Simulation summary

## Tl2PbCr2O8 in R-3m
r2SCAN shifted to the HSE06 gap results
no(589 nm): 2.49
refractive index nc at 589 nm: 2.39

## MgMn₄O₄F₆ in P1, #1
r2SCAN+U shifted to the HSE06 gap results
refractive index at 589 nm nearly normal to the ac plane: 1.67
index of refraction at 589 nm along a principal axis tilted 11° from a: 1.86
refractive index at 11° from [001] at a wavelength of 589 nm: 2.05

## δ-Tm₂S₃ in P2₁/m, #11
r2SCAN shifted to the HSE06 gap results
refractive index nc at 589 nm: 2.56
refractive index at 589 nm for light polarized along b: 2.58
refractive index n at 589 nm for polarisation normal to (100): 2.60

## CsTlCO₃ in C2/m, #12
r2SCAN shifted to the HSE06 gap results
index of refraction at 589 nm along a principal axis tilted 16° from a: 1.73
refractive index at 589 nm for light polarized along b: 1.83
refractive index at 22° from [001] at a wavelength of 589 nm: 1.86

## Li₇N₂Cl in R-3m, #166
r2SCAN shifted to the HSE06 gap results
no(589 nm): 2.14
refractive index nc at 589 nm: 2.16

## RbLiMnBr4 in P21/m
r2SCAN+U+rVV10 shifted to the HSE06 gap results
refractive index at 589 nm for light polarized along b: 1.77
refractive index at 17° from [001] at a wavelength of 589 nm: 1.77
index of refraction at 589 nm along a principal axis tilted 31° from a: 1.81

## RbPCl₆ in C2/c, #15
r2SCAN+rVV10 shifted to the HSE06 gap results
refractive index at 589 nm for light polarized along b: 1.87
refractive index at 17° from [001] at a wavelength of 589 nm: 1.87
index of refraction at 589 nm along a principal axis tilted 29° from a: 1.89

## MgRuSbO6 in P42nm
r2SCAN shifted to the HSE06 gap results
no(589 nm): 2.60
refractive index nc at 589 nm: 2.67

## NaGdTi₂O₆ in Pmn2₁, #31
r2SCAN shifted to the HSE06 gap results
a-axis refractive index at 589 nm: 2.32
refractive index at 589 nm for light polarized along b: 2.35
refractive index nc at 589 nm: 2.29

## Mg3Sn(CO3)4 in R32
r2SCAN shifted to the HSE06 gap results
no(589 nm): 1.87
refractive index nc at 589 nm: 1.66

## BaPtH4 in Immm
r2SCAN shifted to the HSE06 gap + SOC results
a-axis refractive index at 589 nm: 2.38
refractive index at 589 nm for light polarized along b: 2.28
refractive index nc at 589 nm: 2.17

## K₂BiInBr₆ in R3, #146
r2SCAN+rVV10 shifted to the HSE06 gap results
no(589 nm): 2.43
refractive index nc at 589 nm: 2.37